clean Cu(111), Cl atom (in C3H7Cl2Si; bonded to Si) of reacted Si(nPr)Cl3 (split into C3H7Cl2Si (on Cu) and Cl (on Cu)), coverage 1.14 × 10¹⁴ cm⁻² | r2SCAN+rVV10 (remark: other products may be lower) | r(Cl-Si) 2.13 angstrom | height above the topmost non-hydrogen atom of the adsorbate-free surface 2.8 angstrom